Simulation summary

hybrid DFT (HSE06) predicts that a defect pair of a vacancy on the aluminum sublattice and an interstitial hydrogen atom in alpha-Al2O3 (R-3c) (charge -1, spin 1/2, about C1 symmetry, nucleus: Al with 6 O at 1.82 to 1.98 Å, 1.93 Å from the atom with the most spin) (remark: the isotropic part lacks core polarization) has a principal ²⁷Al hyperfine value (smallest in size) of -21.1 MHz, a principal ²⁷Al hyperfine value (middle in size) of -24.4 MHz and a principal ²⁷Al hyperfine value (largest in size) of -24.5 MHz.

hybrid DFT (HSE06) predicts that silicon on the nitrogen site in wurtzite AlN (P6_3mc) (charge +1, spin 1, about Cs symmetry, nucleus: Al with 3 N at 1.84 to 1.87 Å and 1 Si at 2.31 Å, 2.31 Å from the atom with the most spin, mean of 2 alike) (remark: the isotropic part lacks core polarization) has a principal ²⁷Al hyperfine value (smallest in size) of 25.0 MHz, a principal ²⁷Al hyperfine value (middle in size) of 25.6 MHz and a principal ²⁷Al hyperfine value (largest in size) of 51.4 MHz.